Calculated properties

At the DFT-r2SCAN level, Ca2NdNbO6 (Pc) shows a κ_L along a at 300 K (BTE, r2SCAN) of 1.69 W/m-K, a r2SCAN lattice thermal conductivity κ_L in the b direction at 300 K from the phonon Boltzmann equation of 1.54 W/m-K, a κ_L,c(300 K) from DFT (r2SCAN) + phonon BTE of 1.69 W/m-K, a MFP below which phonons contribute 50% of κ_lat at 300 K (r²SCAN, BTE) of 21.8 nm, an average LTC at 300 K excluding isotope scattering, from r2SCAN Boltzmann transport calculations of 1.64 W/m-K and a τ_4ph⁻¹/τ_tot⁻¹ for heat-carrying modes (r2SCAN-BTE, T = 300 K) of 21.2 %.